When D022 NbNi3 is calculated with mTASK, the calculated E_gap is 0.0 eV.

When CoFe3Mn2Pt2 (Pmm2, No. 25) is calculated with HISS (remark: doubtful: the cell isn't fully relaxed), the calculated E_gap is 0.0 eV.

When NbS4Se4W3 (Imm2, No. 44) (+1% uniaxial strain along [001]) is calculated with HSE06+D3(BJ), the calculated E_gap is 0.0 eV.

When AuCu2GaS4 (Ama2, No. 40) is calculated with DFT-HSE06, the calculated E_gap is 0.0 eV.

When Br2HfI4In2 (C2/m, No. 12) is calculated with r2SCAN0, the calculated E_gap is 3.7 eV.

When O11Sb4Ta2 (P-1, No. 2) is calculated with AM05, the calculated E_gap is 2.6 eV.

We ran DFT-r2SCAN on Ni8AgAl3 (P-6m2) and found that its calculated E_gap is 0.0 eV.

When Mo2S6Ti (P-31m, No. 162) is calculated with DFT-HSE06, the calculated E_gap is 0.0 eV.